Computed values

## LiZrPdGa in P-43m
MACE-MPA-0 (machine-learned potential) results
formation energy from the elements: -0.49 eV per atom

## Nb5W2 in R-3m
DFT-HSE06 results
calculated band gap: 0.00 eV

## K2BaTa2O7 in I4/mmm, on the lattice of K2SrTa2O7
r2SCAN+rVV10 results
directionally averaged hole effective mass (harmonic mean): 1.600 m0

## C12H4I4O2S4 in P-1
HSE06+D3(BJ) results
formation energy from the elements: 0.05 eV per atom